Simulation summary

| Formula | Symmetry | experiment | Method | Remark | Formation energy [eV per atom] |
|---|---|---|---|---|---|
| CuPtMnCo2Al5 | Pm, No. 6 | - | DFT-LDA | doubtful: it includes the strain energy of another functional's geometry | -0.6 |
| Zn2ReLa | P4/mmm, No. 123 | - | PET-OMat-S (machine-learned potential) | - | 0.2 |
| Sc2InGaO6 | R3 | - | r2SCAN meta-GGA | doubtful: it includes the strain energy of another functional's geometry | -2.9 |
| Cu5MgO6 | Cm, No. 8 | - | MACE-MPA-0 (machine-learned potential) | - | -0.9 |
| ZrTaCN | R3m, No. 160 | - | DFT (PBEsol) | - | -1.2 |
| Ga3InCu4O8 | P-3m1, No. 164 | - | DFT (PBEsol) | - | -1.3 |
| NiPdPtRu | Pmmm, No. 47 | - | RPBE | doubtful: it includes the strain energy of another functional's geometry | 0.2 |
| Bi2Pb2Se5 | P-3m1, No. 164 | - | r2SCAN+rVV10 | doubtful: it includes the strain energy of another functional's geometry | -0.6 |
| ZrCs2PCl | P-6m2, No. 187 | - | DFT-LDA | doubtful: it includes the strain energy of another functional's geometry | -0.8 |
| NiCo3Si4 | R3, No. 146 | - | DFT-LDA | doubtful: it includes the strain energy of another functional's geometry | -0.7 |
| Rh3AgPt | R3m, No. 160 | - | r2SCAN+rVV10 | doubtful: it includes the strain energy of another functional's geometry | 0.1 |
| Zr3GeO8 | P-43m, No. 215 | - | revPBE | doubtful: it includes the strain energy of another functional's geometry | -2.8 |
| Pb2Cd4S3Se3 | P3m1, No. 156 | - | DFT (PBEsol) | - | -0.5 |
| HfTiS2Se2 | P3m1, No. 156 | - | optB88-vdW | doubtful: it includes the strain energy of another functional's geometry | -1.5 |
| Sn3GeS4Se4 | P-3m1, No. 164 | - | PET-OMAD-S+D3(BJ) (machine-learned potential) | - | -0.4 |
| BiSe (bismuth monoselenide) | P21/c, No. 14 | BiSe (P-3m1): formation enthalpy -44 kJ/mol (298.15 K, solution calorimetry) | DFT-LDA | - | -0.1 |
| Y4Pd4SiBi | P4/m | - | PET-OMAD-S (machine-learned potential) | - | -0.9 |
| Al6PAs3Sb2 | P3m1 | - | DFT (PBEsol) | doubtful: it includes the strain energy of another functional's geometry | -0.3 |
| Cu2OSe | P-6m2, No. 187 | - | r2SCAN meta-GGA | doubtful: it includes the strain energy of another functional's geometry | -0.1 |
| MnCoNa2O4 | P-3m1, No. 164 | - | DFT (PBE) | - | -1.5 |
| PdNi3 | P-6m2, No. 187 | - | DFT (PBE) | - | 0.1 |
| Sn3Ti2O10 | P42/mnm, No. 136 | - | MACE-MPA-0 (machine-learned potential) | - | -2.3 |
| HoRe2Fe10 | Immm | - | DFT (PBE) | - | 0.0 |
| Mn3Fe3Sn2 | P-6m2 | - | r2SCAN meta-GGA | doubtful: it includes the strain energy of another functional's geometry | 0.1 |